Calculated properties

Crystal; Space group; Case; Method; Result; measured
RbCu2I3; Cmcm, #63; -; r²SCAN+rVV10; "shear modulus 8 GPa; Young's modulus 22 GPa"; -
NaCd4As3; R-3m, #166; -; GGA-PBE; formation energy -0.2 eV/atom; -
Ba2H4P2O6(HPO3); P1, #1; -; r²SCAN; volume 14 Å³/atom; -
MnMo2O7; C2/m; -; r²SCAN+U; magnetic moment 0.0 μB/atom; -
Ra4Ba2Au3As3; I4/mmm; -; r²SCAN+rVV10; bulk modulus 39 GPa; -
RbCuPdSe5; P21/m; -; HSE; theoretical least direct gap 1.85 eV; -
GdPd3As2; C2/m, #12; -; r²SCAN; volume 18 Å³/atom; -
NbMn2H7; Cc, #9; -; r²SCAN; "spin polarisation of a current along its best direction 0.0 %; largest altermagnetic splitting 0.00 eV; mean altermagnetic splitting 0.000 eV; lead of the best altermagnetic order over the best other -32.9 meV per magnetic atom"; -
MgBe(BH4)4; P-4; -; r²SCAN; "density 0.97 g/cm³; cohesive energy 3.22 eV/atom"; -
Rb2UO4; I4/mmm; -; r²SCAN+U; volume 19 Å³/atom; -
Be3N2; Ia-3, #206; ion: Be, by: vacancy, directions: 1; r²SCAN (on a learned potential's structures, which DFT didn't relax again where its forces were small, with any size correction from that potential's own relaxations); migration barrier for Be by vacancies along the easiest path 0.85 eV; -
Cr2AsO6; P312, #149; -; r²SCAN; volume 9 Å³/atom; -
Ag8Ge; I4/mmm, #139; -; r²SCAN+rVV10; "density 10.17 g/cm³; energy above competing phases 58 meV/atom; cohesive energy 3.21 eV/atom; states at Fermi level 0.26 per eV per atom"; -
orthorhombic ZnGeN2; Pna2_1, #33; -; GGA-PBE; formation energy -0.2 eV/atom; -
Na3BiO4; P2/c, #13; -; r²SCAN; magnetic moment 0.0 μB/atom; -
NaBi3O4Cl2; Amm2; -; G0W0 from r²SCAN (with r²SCAN's spin-orbit coupling added); "theoretical least direct gap by G0W0 with spin-orbit coupling 3.82 eV; theoretical excess of the least direct gap over the band gap by G0W0 with spin-orbit coupling 0.18 eV"; -
Na2CO3; P-1, #2; -; GGA-PBE; "density 2.42 g/cm³; energy above competing phases -227 meV/atom; cohesive energy 4.97 eV/atom"; Na2CO3 (C2/m): density 2.533 g/cm³ (given as specific gravity), cohesive energy 2809.5 kJ/mol, or 4.8531 eV per atom (enthalpy of atomisation at 298 K)
CsCuCdTe2; I-4m2, #119; -; r²SCAN; formation energy -0.7 eV/atom; -
CuFeO(AsO4); C2/c; -; r²SCAN+rVV10; lead of parallel spins over the best other order -76 meV per magnetic atom; -
Sr2MnCrO6; Cm, #8; -; r²SCAN+U; magnetic moment 0.0 μB/atom; -
Be2(BO3)Br; R3, #146; -; r²SCAN+rVV10; volume 14 Å³/atom; -
AcAl2Ge2; P-3m1, #164; -; r²SCAN; formation energy -0.5 eV/atom; -
Cs2BiGaBr6; Fm-3m; -; HSE; theoretical least direct gap 1.19 eV; -
TlZr2O5F; Cm; -; r²SCANh; formation energy -2.9 eV/atom; -